DFT results

crystal  space group  case  method  remark  result
hydroxylated anatase TiO2(001), with 4.7 terminal OH per nm²  -  surface O atom (bonded to H and Ti, and to C of the adsorbate; donating an H bond to O; 0.3 Å above the adsorbate-free surface's top heavy atom) beside intact adsorbed butanal, coverage 0.78 per nm²  r2SCAN ΔSCF on r2SCAN+rVV10 geometries  the real surface's full reconstruction is left out; at best metastable, as a reacted form is lower; a bond of the surface opens  O 1s binding energy (referenced to the vacuum level of the adsorbate-free surface, calibrated to one measured line) 539.00 eV; O 1s chemical shift referenced to the substrate's own O 1s line 3.35 eV; initial-state component of the O 1s binding energy shift with respect to the substrate line 1.63 eV; final-state contribution to the O 1s core-level shift relative to the substrate peak 1.72 eV
silicon vacancy near the interface between SiO2 and Si0.75Ge0.25(110) strained to the Si lattice  -  8.7 Å into the Si0.75Ge0.25 from interface 1, at a site bonded to 3 Ge + 1 Si  DFT-HSE06  one site in one model; this method missed its lab check  trap energy ET − EV for the -1/-2 transition, with respect to the a-SiO2 valence band 4.69 eV; CTL (-1/-2) depth below the a-SiO2 CBM 2.78 eV
wurtzite GaN with Zn on 8.33% of the cation sites and Hf on 8.33% of the cation sites  -  (0001) film at 0% biaxial strain, one quasi-random Ga40Zn4Hf4N48 cell, uniform polarization reversal through the layered hexagonal structure  r2SCAN+rVV10  -  anion switching displacement relative to the cations (mean) 1.245 Å; effective anion charge averaged over the switching path -2.98 e
amorphous In-Ga-Zn-O (In:Ga:Zn = 2:1:3)  -  Zn atom (bonded to 4 O and 1 H; to 4 O without the defect; 1.83 Å from the defect) at an O vacancy holding two H (charge 0; as two H on metals; the missing O was bonded to 3 In and 1 Zn; nearest metals In at 2.0 Å, Zn at 2.3 Å, In at 2.5 Å, In at 2.5 Å and Zn at 2.6 Å)  LAK on r2SCAN geometries  such values missed their lab check; a learned potential made the glass  ⁶⁷Zn NMR quadrupolar coupling parameter C_Q 17.6 MHz
amorphous In-Ga-Zn-O (In:Ga:Zn = 1:3:2)  -  Zn atom (bonded to 5 O; 3.56 Å from the defect) at an O vacancy (charge 0; the missing O was bonded to 1 In, 2 Ga and 1 Zn; nearest metals In at 1.6 Å, Ga at 2.0 Å, Zn at 2.1 Å, Ga at 2.2 Å and Zn at 3.6 Å)  DFT-r2SCAN  not checked against measurements; a learned potential made the glass; with the core hole its sign may differ  Zn 1s binding energy shift in the initial-state approximation, relative to the Zn mean in the pristine film 0.12 eV; change in the atom's initial-state Zn 1s binding energy on introducing the defect -0.01 eV
O vacancy near the SiO2/GaN interface, polar faces of GaN  -  1.1 Å into the amorphous SiO2 from interface 2, the N face, (000-1), of GaN against SiO2, total charge 0, reaction: Si-Si + HF → Si-F + H-Si  DFT-HSE06  one path at one site in one model; not checked against measurements  initial-state energy relative to the isolated neutral site and gas-phase HF -0.30 eV; EFS relative to neutral site + HF(g) -0.15 eV
diamond cubic Si  Fd-3m  S on Si's site next to Se on Si's site, charge +1, spin 1/2, about C3v symmetry, nucleus: Si with 4 Si at 2.35 to 2.37 Å, 5.9 Å from the atom with the most spin, mean of 6 alike  PBEsol on HSE06 geometries  probably depends on the cell's size; sensitive to the k-mesh  N↑ − N↓ in the atom's Voronoi cell 0.006 electrons
low-cristobalite SiO2(101) carrying 4.9 non-geminal silanols per nm², with 4.9 HCl per nm² added  -  one impact of a neutral 25 eV Ar atom, incident along the normal, on a line that passes 1.69 Å from H 0.7 Å above the top and 1.79 Å from O at the top, slab at 0 K, depths below the host's highest atom, negative above it  r2SCAN molecular dynamics  one trajectory, not a mean  ΔE_pot(t = 317.8 fs) 6.22 eV; ΔE_pot(t = 522.2 fs) 3.43 eV
α-Al2O3(0001), hydroxylated, 15.3 bridging OH groups/nm²  -  reaction O-H* + Mn(iPr-amd)2 → O-Mn(iPr-amd)* + HiPr-amd (first ligand exchange; iPr-amd = N,N'-diisopropylacetamidinato), 1.37 nm² cell  r2SCAN+rVV10  crowded by its periodic images  q_Bader of the reacting H atom at the TS 0.54 e; q_Bader of the reacting Mn atom at the TS 1.47 e
fluorinated m-HfO2(001) with 7.6 bridging F/nm²  -  C atom (bonded to H and 2 C; one of 5 alike) of intact adsorbed aniline, coverage 0.95 per nm²  r2SCAN ΔSCF on r2SCAN+rVV10 geometries  not checked against measurements; one of several forms of this termination; the surface is metastable, as it has a lower form  C 1s core-level shift (CLS) vs. C bonded to H and 2 C in gas-phase aniline, averaged over 5 such atoms 0.23 eV; initial-state part of the C 1s shift (relative to C bonded to H and 2 C in gaseous aniline, a mean over 5 such atoms) 1.15 eV; final-state (screening) part of the C 1s shift (relative to C bonded to H and 2 C in gaseous aniline, a mean over 5 such atoms) -0.92 eV
one Ag interstitial in carbon-doped oxide (SiCOH) with a methyl-to-Si ratio of 1/3  -  charge +1, mean over cells  DFT-r2SCAN  the glass is a bond-switching model  QTAIM charge of Ag at the start of migration 0.73 e; total magnetisation at the starting point of the migration path 0.0 Bohr magnetons; dNN(Ag) in the initial state of migration 2.34 Å; strain energy of the amorphous host at the initial state of the hop 0.37 eV
amorphous In-Ga-Zn-O (In:Ga:Zn = 10:1:1)  -  In atom (with a share of the trapped electrons; neighbours O at 2.15, 2.16, 2.17 and 2.39 Å; nearest metal In at 2.96 Å; 2.18 Å from the defect) at an O vacancy holding one H (charge -1; as H on metal; the missing O was bonded to 3 In; nearest metals In at 1.8 Å, In at 2.2 Å, In at 2.2 Å, In at 2.9 Å and In at 3.6 Å)  LAK ΔSCF on r2SCAN geometries  not checked against measurements; a learned potential made the glass; it may ionize in a larger cell; metals trap two of the electrons, and in HSE06 such forms are almost never as stable as charge +1; without the cell's charged background, about 0.2 eV higher per unit of positive charge  In 3d core-level shift (CLS) from the mean In binding energy in the pristine film -0.56 eV